We ran TASK on a (11-20) slab of trigonal Cs1 Te1 Tl1 (P3m1) (12.4 Å film) and found that its ionization potential (IP) is 3.57 eV.
We ran HISS on the (100) surface of Al3PAs2 (C2) (17.8 Å film) and found that its ionization potential (IP) is 6.20 eV.
We ran HSE06 on a (001) slab of monoclinic Mg1 O6 Si2 Sn1 (C2/c) (5.1 Å film) and found that its ionization potential (IP) is 7.47 eV.
When a neutral missing molybdenum atom (VMo) in a sheet of ordered W0.5Mo0.5S2 (24-atom cell) is calculated with r²SCAN, the ionization potential (IP) is 5.95 eV.
When a (100) slab of monoclinic Ca1 F6 Mn1 (C2/m) (3.9 Å film) is calculated with HSEsol, the ionization potential (IP) is 9.90 eV.
When the (110) surface of CsBaIrH6 (F-43m) (11.7 Å film) is calculated with GGA-PBEsol, the ionization potential (IP) is 4.14 eV.
We ran HISS on the (100) surface of Ag2S3 (Fdd2) (9.0 Å film) and found that its ionization potential (IP) is 6.52 eV.
We ran HSE06 on a (001) slab of monoclinic O4 Pb1 Se1 (P2_1/c) (7.0 Å film) and found that its ionization potential (IP) is 8.47 eV.